compound	method	remark	result
YPt2 (110) (Fd-3m)/Cs2ZrCl6 (110) (Fm-3m)	r²SCAN+rVV10	this method failed a lab check: work of separation	W_sep 0.52 J/m^2
Li(110) on Ti-ended Ti2AlC(0001) (211 MAX structure)	r²SCAN+rVV10	-	W_sep 2.05 J/m^2; W_adh (upper limit 2 × metal surface energy) 1.10 J/m^2; θ_c 0 deg; interfacial spacing d 2.61 Å
Ru (10-10) (P63/mmc)/SrMoO4 (101) (I41/a)	r²SCAN+rVV10	this method failed a lab check: work of separation	W_sep 0.87 J/m^2
NbB (010) (Cmcm)/Ba2ZrS4 (001) (I4/mmm)	r²SCAN+rVV10	this method failed a lab check: work of separation	W_sep 1.51 J/m^2
Pm-3m ScRh3(100) on F-43m ScNiBi(100)	r²SCAN+rVV10	this method failed a lab check: work of separation	W_sep 3.35 J/m^2
NaInS2 (10-14) (R-3m)/GaAs (110) (F-43m)	r²SCAN+rVV10	-	W_sep 0.50 J/m^2; shortest distance across the interface 2.47 Å; interface dipole -0.98 eV
LaMg (111) (Pm-3m)/ScAl3 (111) (Pm-3m)	r²SCAN+rVV10	-	W_sep 2.21 J/m^2; shortest distance across the interface 2.81 Å; Φ(LaMg) − Φ(ScAl3) -1.06 eV
Cu (001) coating on Nb-terminated aluminium diboride-structured NbB2 (0001)	r²SCAN+rVV10	-	W_sep 4.49 J/m^2; W_adh (upper limit 2 × metal surface energy) 4.04 J/m^2; θ_c 0 deg; interfacial spacing d 2.14 Å